crystal  symmetry  case  functional  remark  result
CaAuZn3  -  (100)-oriented film, approximately 8 Å thick, with Pt on the outermost Au sites  vdW-DF2  doubtful  density of states within about 0.2 eV of the Fermi level 0.348 states/eV per atom
IrRh3  Pm-3m  (111) surface, 8.8 Å film  r2SCAN  doubtful  density of states within about 0.2 eV of the Fermi level 1.344 states/eV per atom
Hf2VC3  I4/mmm, No. 139  (001) surface plane, 13.3 Å thick film  HSE12s  -  density of states within about 0.2 eV of the Fermi level 0.207 states/eV per atom
Ru4FeAl5  P4/mmm, No. 123  (110) surface plane, 6.3 Å thick film  r2SCAN  -  density of states within about 0.2 eV of the Fermi level 0.680 states/eV per atom; spin polarisation near the Fermi level -21.95 %; largest spin moment on one atom 2.926 μB
Zr2Ti2C3  C2/m, No. 12  (001) surface plane, 5.3 Å thick film  PBEsol  -  density of states within about 0.2 eV of the Fermi level 0.975 states/eV per atom
CoCu4Al5  C2/m, No. 12  (010) surface plane, 6.0 Å thick film  HSE06  -  density of states within about 0.2 eV of the Fermi level 0.341 states/eV per atom
RhPt3  R-3m  -  PBEsol  -  density of states within about 0.2 eV of the Fermi level 1.782 states/eV per atom; mean Fermi velocity 3.709 10⁵ m/s
SrMnGe  P4/nmm  (100) surface, 7.9 Å film  HSE12  -  density of states within about 0.2 eV of the Fermi level 0.286 states/eV per atom; spin polarisation near the Fermi level 15.42 %; largest spin moment on one atom 3.773 μB
NiAl4  I4/mmm  -  PBEsol  -  density of states within about 0.2 eV of the Fermi level 0.334 states/eV per atom
MoSi2-type Au2Al  -  (100) surface plane, 6.7 Å thick film  LDA  -  density of states within about 0.2 eV of the Fermi level 0.395 states/eV per atom
Hf2ZnC  P63/mmc, No. 194  -  PBEsol  -  density of states within about 0.2 eV of the Fermi level 0.592 states/eV per atom; shear modulus (Hill average) 69.14 GPa; Young's modulus (Hill average) 176.6 GPa; elastic constant C11 273.9 GPa; elastic constant C12 94.43 GPa; elastic constant C13 62.07 GPa
YCo2Zn  R3m, No. 160  -  r2SCAN  -  density of states within about 0.2 eV of the Fermi level 0.486 states/eV per atom; mean Fermi velocity 4.036 10⁵ m/s; spin polarisation near the Fermi level 14.12 %; largest spin moment on one atom 1.646 μB
MnPtCuAl  F-43m, No. 216  (110) surface plane, 4.2 Å thick film  HSE06  doubtful  density of states within about 0.2 eV of the Fermi level 0.410 states/eV per atom; spin polarisation near the Fermi level -15.63 %
NbRhAu  I4mm  -  WC  -  density of states within about 0.2 eV of the Fermi level 0.634 states/eV per atom; mean Fermi velocity 3.497 10⁵ m/s
Y4AgAl3  P4/mmm, No. 123  (110) surface plane, 10.0 Å thick film  r2SCAN+SOC  -  density of states within about 0.2 eV of the Fermi level 0.630 states/eV per atom
CoNi2InSb  P-6m2, No. 187  (11-20) surface plane, 4.1 Å thick film  SCAN+rVV10  -  density of states within about 0.2 eV of the Fermi level 0.990 states/eV per atom